DFT results

Q: What does DFT-HSE06 give for AlGaAs2 in Cm, monoclinic (remark: doubtful: it includes the strain energy of another functional's geometry)?
A: The energy relative to the Cm ordering with 44% unlike pairs is 0.184 meV/atom.

Q: What does Stillinger-Weber (force field) give for CdZn2Te3 in Cm, monoclinic (ordered, space group Cm, 50% unlike pairs)?
A: The energy relative to the Cm ordering with 44% unlike pairs is -2.996 meV/atom.

Task: estimate the PBE+D3(BJ) result for Al2AsSb in Cm, monoclinic (ordered, space group Cm, 50% unlike pairs) (remark: doubtful: it includes the strain energy of another functional's geometry).
Answer: energy relative to the Cm ordering with 44% unlike pairs 4.150 meV/atom

Task: estimate the LAK result for InGa2Sb3 in Cm, monoclinic (ordered, space group Cm, 50% unlike pairs) (remark: doubtful: it includes the strain energy of another functional's geometry).
Answer: energy relative to the Cm ordering with 44% unlike pairs -5.435 meV/atom

Q: What does DFT-PBEsol give for GaAl2N3 in Cm, monoclinic (ordered, space group Cm, 50% unlike pairs)?
A: The energy relative to the Cm ordering with 44% unlike pairs is -0.481 meV/atom.

Q: What does DFT-PBEsol give for Cd2SSe in Cm (Cm order with 50% unlike pairs)?
A: The energy relative to the Cm ordering with 44% unlike pairs is -1.044 meV/atom.

Q: What does DFT-PBEsol give for GaAlP2 in Cm, monoclinic (ordered, space group Cm, 56% unlike pairs)?
A: The energy relative to the Cm ordering with 44% unlike pairs is 0.712 meV/atom.

Task: estimate the GFN1-xTB (tight binding) result for SnSi2Ge3 in Cm, monoclinic.
Answer: energy relative to the Cm ordering with 44% unlike pairs 13.24 meV/atom

Q: What does DFT-r2SCAN give for In3As2Sb in Cm, monoclinic?
A: The energy relative to the Cm ordering with 44% unlike pairs is 1.193 meV/atom.